Calculated properties

- cristobalite-like GeSe2 (I-42d), Cd on Ge's site: hybrid DFT (HSE06) Cd–Se nearest-neighbour bond length for charge 0 2.48 angstrom, displacement of Cd from the lattice site in charge state 0 1.66 angstrom, Cd–Se nearest-neighbour bond length for charge -2 2.61 angstrom, displacement of Cd from the lattice site in charge state -2 0.03 angstrom